Computed values

GaAl$_{2}$PSb$_{2}$ (Imm2, No. 44) | vdW-DF-cx | hole mass (harmonic mean over directions): 0.162 m_e
Sc$_{2}$SiS (11$\bar{2}$0) (R$\bar{3}$m, No. 166), slab thickness = 5.5 Å | LDA (remark: doubtful: it includes the strain energy of another functional's geometry) | surface energy: 1.71 J/m2
K$_{2}$Zn$_{3}$O$_{4}$ (C2/c, No. 15), S-on-O substitution (site 1 of 2), 1 in every 16 substituted | optPBE-vdW | calculated widest gap near the Fermi level: 1.615 eV | calculated gap between filled and empty levels: 1.615 eV
Ga$_{2}$Al$_{3}$As$_{2}$Sb$_{3}$ (11$\bar{2}$0) (R3m, No. 160), slab thickness = 4.2 Å | HSE12s | calculated band gap: 2.06 eV
Sn3Ge2Si7 (Cm) | r2SCAN | density of states within about 0.4 eV of the Fermi level: 0.078 states/eV per atom
Mg$_{3}$Cd$_{2}$BeS$_{3}$Te$_{3}$ (Cm, No. 8) | PET-OMat-S+D3(BJ) (machine-learned potential) | shear modulus (Hill average): 14.58 GPa | Young's modulus (Hill average): 39.75 GPa | highest zone-centre vibration of the computed cell: 530.2 cm⁻¹ | energy of mixing from Cd5BeS3Te3 and Mg5BeS3Te3 in the Cm structure: 31.18 meV/atom | Poisson's ratio (Hill average): 0.363 | longitudinal speed of sound in a polycrystal: 4.039 km/s
TiCoGe$_{2}$ (100) (P4/nmm, No. 129), slab thickness = 7.4 Å | optPBE-vdW | density of states within about 0.2 eV of the Fermi level: 0.642 states/eV per atom
SrBiO$_{2}$Cl (P2$_{1}$/m, No. 11) | r2SCAN | hole mass (harmonic mean over directions): 1.667 m_e
SrAuP (11$\bar{2}$0) (P$\bar{6}$m2, No. 187), slab thickness = 4.3 Å | r²SCAN+SOC | electron affinity: 2.67 eV
zinc aluminum telluride (P$\bar{4}$2m, No. 111), In-on-Al substitution, 1 in every 8 substituted | vdW-DF2 | substitution energy: 0.68 eV
W$_{2}$MoCo$_{3}$ (Pmm2, No. 25), neutral Mo vacancy, relative to the pure elements, supercell of 36 atoms | r2SCAN | formation energy: -0.18 eV
Nb$_{2}$W$_{2}$S$_{5}$Se$_{3}$ (P1, No. 1), As-on-Se substitution (site 3 of 3), 1 in every 6 substituted | vdW-DF | density of states within about 0.4 eV of the Fermi level: 0.560 states/eV per atom
CoPd$_{2}$ (C2/m, No. 12) | HSE06 | density of states within about 0.2 eV of the Fermi level: 0.293 states/eV per atom | spin polarisation near the Fermi level: -32.44 % | largest spin moment on one atom: 2.434 μB
MnAgIn$_{2}$Te$_{4}$ (I$\bar{4}$2m, No. 121), Fe-on-Mn substitution, 1 in every 4 substituted | PBEsol+DMFT | largest lasting moment of a d shell in the paramagnet: 4.109 μB | largest instantaneous moment of a d shell: 4.162 μB
diantimony trisulfide (P2$_{1}$/m, No. 11) | r²SCAN+rVV10 | hole mass (harmonic mean over directions): 0.279 m_e
MnGe$_{2}$ (I4/mcm, No. 140), Zn-on-Mn substitution, 1 in every 8 substituted | LDA (remark: doubtful: it includes the strain energy of another functional's geometry) | substitution energy: 0.96 eV
Ba$_{3}$Sc$_{2}$ZrO$_{9}$ (P$\bar{3}$m1, No. 164), neutral O self-interstitial, supercell of 30 atoms | HSE06 | density of states within about 0.4 eV of the Fermi level: 0.499 states/eV per atom
CuMnTe$_{2}$ (P$\bar{4}$m2, No. 115), neutral Mn-on-Te antisite defect, supercell of 32 atoms | HSE06 | net spin moment of the cell: 39 μB | largest spin moment on one atom: 4.607 μB
Fe3Sn2Ge (P6/mmm), As substituting for Ge, 1 in 6 | PBEsol (remark: not the ground state) | density of states within about 0.4 eV of the Fermi level: 0.922 states/eV per atom | spin polarisation near the Fermi level: -41.83 % | net spin moment of the cell: 27.73 μB | largest spin moment on one atom: 1.617 μB
CaNiSb2 (P4/nmm), (100) surface, 8.6 Å film | HISS (remark: doubtful) | density of states within about 0.2 eV of the Fermi level: 0.210 states/eV per atom
CdHg$_{4}$As$_{2}$I$_{4}$ (P2$_{1}$, No. 4), neutral As-on-Hg antisite defect (site 3 of 4), supercell of 44 atoms | HSE06 | calculated widest gap near the Fermi level: 1.360 eV | calculated gap between filled and empty levels: 0.000 eV
Ti$_{4}$MoIr$_{3}$ (100) (I4/mmm, No. 139), slab thickness = 10.9 Å | LDA (remark: doubtful: it includes the strain energy of another functional's geometry) | surface energy: 2.85 J/m2
MgIrP (Pnma) | HSE06 | density of states within about 0.4 eV of the Fermi level: 0.206 states/eV per atom
Co3PtNi2Cu2Al8 (I4mm) | GAM | magnetic moment: 0.12 μB/atom